Calculated properties

- adsorbate-free Ru(0001), Ru atom (bonded to 8 C, and to 3 Ru of the surface) of intact adsorbed RuCp2, surface coverage 0.99 nm⁻²: RPBE ΔSCF on r2SCAN+rVV10 geometries (remark: its lab check passed, but had no case like this; partly dissociated, with a bond stretched by over 18%; at best metastable, as a reacted form is lower; less sure for a transition metal in a compound) ruthenium 3d5/2 electron binding energy below the Fermi level after calibration against a single experimental peak 279.95 eV, XPS chemical shift of Ru 3d5/2 from the substrate component -0.04 eV
- bare, unpassivated (110) RuAl, surface Ru atom (bonded to 6 Al and 4 Ru, and to C and Al of the adsorbate; 0.2 Å above the adsorbate-free surface's top heavy atom; one of 2 alike) beside intact adsorbed AlMe3, surface coverage 1.00 nm⁻²: r2SCAN ΔSCF on r2SCAN+rVV10 geometries (remark: its lab check passed, but had no case like this; its calibration, in a metal, may not carry over) ruthenium 3d5/2 electron binding energy below the Fermi level after calibration against a single experimental peak 278.91 eV